r2SCAN predicts that hexagonal Al2GaLa2Si (space group P-6m2, No. 187) has an unscreened Drude plasma energy of 3.64 eV, a lowest of the three principal unscreened plasma energies of 3.10 eV, an energy of the lowest plasmon mode of 13.33 eV, a solar absorptance of an opaque sample of 49 %, a T_lum (film thickness 10 nm) of 25 % and a hyperbolic bandwidth of 0.00 eV. r2SCAN+rVV10 gives triclinic C21H16OS (space group P-1, No. 2) a n(S 3p) per atom summed over filled states of 4.0 and a centroid of the occupied S 3p PDOS (E_VBM = 0) of -2.70 eV. HSE06 predicts that tetragonal OsSrBa2O6 (space group I4/m, No. 87) has a calculated lowest direct bandgap of 0.98 eV. r2SCAN predicts that monoclinic Ga2PdLa2 (space group C2/m, No. 12) has a principal EFG component Vzz at the Pd site of 24.7 ×10²¹ V/m², an EFG asymmetry (Pd) of 0.09, a Pd NQCC (absolute value) of 394 MHz and a highest NQR transition frequency for Pd of 118 MHz. r2SCAN gives hexagonal Sn3Ir2Hf3 (space group P-62m, No. 189) an average interband ε₂ between 800 and 2500 nm of 41. HSE06 gives trigonal PuCaBaO6 (space group P-31c, No. 163) a calculated lowest direct bandgap of 2.47 eV, a calculated Eg (with SOC) of 2.03 eV and a calculated spin-orbit-corrected direct band-gap energy of 2.03 eV. r2SCAN+rVV10 gives tetragonal OsKP (space group P4/nmm, No. 129) an Os 5d contribution to N(EF) in states per eV per Os atom of 0.62 and a P 3p contribution to N(EF) in states per eV per P atom of 0.17. r2SCAN gives Ir-193 Moessbauer spectrometry of monoclinic IrCa2Ge2 (space group C2/m, No. 12) an Ir isomer shift δ (vs. Ir metal) of -0.10 mm/s.